Computed values

Cu adatom at a close-packed step on Cu(100) with Mg at alternate step-edge sites | transition-state theory on PBEsol with r2SCAN+rVV10's prefactor (remark: the same calculation in r2SCAN+rVV10 missed its lab check on barriers; the adatom is metastable, as it's lower once it enters or rearranges the surface; the added element's arrangement is assumed) | terrace hopping rate per path at 25 °C 52 s⁻¹ | terrace hopping rate per path at 100 °C 7800 s⁻¹ | terrace hopping rate per path at 250 °C 2.4e+06 s⁻¹ | terrace hopping rate per path at 400 °C 5.7e+07 s⁻¹